Simulation summary

Crystal & Case & Method & Remark & Length of the shortest platinum–platinum bond [Å] & Length of the longest platinum–platinum bond [Å] & Pt–Mo(ads) bond length [Å] \\
\hline
clean Pt(111) & surface Pt atom (bonded to 9 Pt, and to Mo of the adsorbate; level with the adsorbate-free surface's top heavy atom) beside the adsorbed product of the step MoO2Cl2 → MoO2Cl* + Cl*, coverage 0.94 per nm² & r²SCAN+rVV10 & the program warned about the relaxation's electronic state; the product may have lower forms & 2.70 & 2.82 & 3.17 \\